DFT results

GeSiO₄(010) slab (space group Cmmm, no. 65), film thickness 6.1 Å; PBEsol; ⟨dNN⟩ 1.778 angstrom; slab thickness between the outermost nuclei 5.592 angstrom; separation of the closest pair of atoms 1.687 angstrom